Simulation summary

Q: What does PBEsol give for trigonal Nb2C [P-3m1] (remark: doubtful)?
A: The directionally averaged bare plasma frequency is 3.240 eV and the unscreened plasma energy in the basal plane is 3.212 eV.

Q: What does PBE give for Hf2Cd [I4/mmm] (remark: doubtful)?
A: The directionally averaged bare plasma frequency is 3.647 eV and the unscreened plasma frequency along c is 3.354 eV.

Task: estimate the PBE result for tetragonal TiAu4 [I4/m].
Answer: directionally averaged bare plasma frequency 2.543 eV, unscreened plasma energy in the basal plane 2.347 eV, unscreened plasma frequency along c 2.895 eV, bulk resistivity × MFP, directional mean 26.59 10⁻¹⁶ Ω m², ab-plane ρ × λ 30.96 10⁻¹⁶ Ω m² and ρ_0λ along c 20.73 10⁻¹⁶ Ω m²

Task: estimate the PBEsol result for cubic YPb3 [Pm-3m] (remark: doubtful).
Answer: directionally averaged bare plasma frequency 6.827 eV

Q: What does PBE give for cubic TiTaMoAl [F-43m]?
A: The directionally averaged bare plasma frequency is 1.765 eV and the bulk resistivity × MFP, directional mean is 59.58 10⁻¹⁶ Ω m².

Q: What does PBE give for trigonal LaAl2Pb2 [P-3m1]?
A: The directionally averaged bare plasma frequency is 4.094 eV, the unscreened plasma energy in the basal plane is 4.600 eV, the unscreened plasma frequency along c is 2.821 eV, the bulk resistivity × MFP, directional mean is 20.17 10⁻¹⁶ Ω m², the ab-plane ρ × λ is 16.78 10⁻¹⁶ Ω m² and the ρ_0λ along c is 33.82 10⁻¹⁶ Ω m².

Q: What does PBEsol give for trigonal BaGa2H2 [P-3m1] (remark: doubtful)?
A: The directionally averaged bare plasma frequency is 1.546 eV, the unscreened plasma energy in the basal plane is 1.626 eV, the unscreened plasma frequency along c is 1.371 eV, the bulk resistivity × MFP, directional mean is 121.3 10⁻¹⁶ Ω m², the ab-plane ρ × λ is 111.7 10⁻¹⁶ Ω m² and the ρ_0λ along c is 146.9 10⁻¹⁶ Ω m².

Task: estimate the PBEsol result for tetragonal Hf2ZrC3 [I4/mmm] (remark: doubtful).
Answer: directionally averaged bare plasma frequency 3.139 eV and unscreened plasma frequency along c 3.141 eV

Task: estimate the PBE result for tetragonal ZrMoNiSi2 [I-4m2].
Answer: directionally averaged bare plasma frequency 2.873 eV, unscreened plasma energy in the basal plane 2.535 eV, unscreened plasma frequency along c 3.452 eV, bulk resistivity × MFP, directional mean 15.21 10⁻¹⁶ Ω m², ab-plane ρ × λ 17.88 10⁻¹⁶ Ω m² and ρ_0λ along c 11.72 10⁻¹⁶ Ω m²

Task: estimate the PBEsol result for cubic Sc3InB [Pm-3m] (lattice parameters set to Sc3InN values).
Answer: directionally averaged bare plasma frequency 2.926 eV, bulk resistivity × MFP, directional mean 14.61 10⁻¹⁶ Ω m², Poisson's ratio (Hill) 0.279, v_L (polycrystal) 6.717 km/s, polycrystalline shear wave velocity 3.721 km/s and θ_D from the mean sound velocity 477.5 K

Task: estimate the PBEsol result for B2 PdMn (remark: not the ground state).
Answer: directionally averaged bare plasma frequency 6.580 eV and bulk resistivity × MFP, directional mean 8.118 10⁻¹⁶ Ω m²

Task: estimate the PBEsol result for SrAl2Si2 [P-3m1] (remark: doubtful).
Answer: directionally averaged bare plasma frequency 2.022 eV, unscreened plasma frequency along c 1.331 eV and ρ_0λ along c 109.1 10⁻¹⁶ Ω m²

Q: What does PBE give for tetragonal NiCu2Ag [P4/mmm]?
A: The directionally averaged bare plasma frequency is 5.712 eV, the unscreened plasma energy in the basal plane is 5.581 eV, the unscreened plasma frequency along c is 5.966 eV, the bulk resistivity × MFP, directional mean is 9.294 10⁻¹⁶ Ω m², the ab-plane ρ × λ is 9.700 10⁻¹⁶ Ω m² and the ρ_0λ along c is 8.576 10⁻¹⁶ Ω m².

Q: What does PBEsol give for tetragonal CoCuAl2 [P4/mmm] (remark: doubtful)?
A: The directionally averaged bare plasma frequency is 5.449 eV and the unscreened plasma energy in the basal plane is 5.122 eV.

Q: What does PBEsol give for B1 TiC?
A: The directionally averaged bare plasma frequency is 3.586 eV and the bulk resistivity × MFP, directional mean is 23.57 10⁻¹⁶ Ω m².

Task: estimate the PBE result for D022 NbGa3 (remark: doubtful).
Answer: directionally averaged bare plasma frequency 2.195 eV, unscreened plasma energy in the basal plane 2.129 eV and ab-plane ρ × λ 55.11 10⁻¹⁶ Ω m²